Compound; Space group; Theory; Calculated band gap [eV]; expt.
SrCuCoF₇; No. 15; HSE06; 3.80; -
TiBAsO6; P1; DD-r2SCANH with spin-orbit coupling; 7.25; -
RbLa2I5; I4/mcm; HSE06; 0.78; -
Hg₃SCl₂; No. 2; HSE06; 2.88; -
Ba₂PbTiO₆; No. 38; r2SCANh; 1.63; -
RbAgHfF₆; No. 9; HSE06; 5.53; -
SrAu₂F₈; No. 87; HSE06; 4.15; -
alpha-aluminum phosphate; -; GW (G0W0@r2SCAN); 9.71; AlPO4 (phase not stated): optical gap = 8.1 eV
ZrTaCoB₆; No. 51; r2SCAN; 0.00; -
Ba2LaPaO6; Fm-3m; DD-r2SCANH with spin-orbit coupling; 5.60; -
BaSrPI; No. 166; r2SCAN; 1.77; -
LiCd₂AlS₄; No. 82; DD-RSH-CAM with spin-orbit coupling; 4.25; -